HSE06 gives C on Si's site near the interface of SiO2 on 4H-SiC(11-20) (2.0 Å into the amorphous SiO2 from interface 2, at a site bonded to 1 C + 3 O) (remark: one site in one model; one charge is only metastable; includes a wider rearrangement of the stack; not converged with the cell's size; its depth differs with its charge; this method missed its lab check; includes rebonding) an optical charge-transition level from charge -1 to 0, relative to the 4H-SiC VBM of 1.62 eV, a reorganisation energy released in charge state 0 after vertical charge transition from -1 of 1.64 eV and a mass-weighted atomic displacement on charge capture or emission, ΔQ (0/-1) of 10.1 amu^½ Å.